DFT results

* hexagonal ordered Sn0.5Ge0.5 (No. 187), neutral Cu in an interstitial position (Cu_i), supercell of 36 atoms, under germanium-rich conditions: MS1 (remark: doubtful: it includes the strain energy of another functional's geometry) formation energy E_f 1.15 eV
* AsOF (Pna21), neutral O vacancy, 24-atom cell, from the pure elements: HSE06+D3(BJ) (remark: doubtful: it includes the strain energy of another functional's geometry) formation energy E_f 3.23 eV